First-principles data

We ran DFT (PBEsol) on Sr2TiPtO6 in Fm-3m (remark: doubtful: two programs disagree under PBEsol) and found that its R at 589 nm is 23.21 %.

We ran DFT (r2SCAN) on In4Bi in P-3m1 ([0001], [11-20] shear strain component = +2.4%) and found that its R at 589 nm is 85.50 %, its refractive index at a wavelength of 589 nm is 1.659, its extinction coefficient k at 589 nm is 6.219, its refractive index at a wavelength of 193 nm is 0.162 and its extinction coefficient k at 193 nm is 1.906.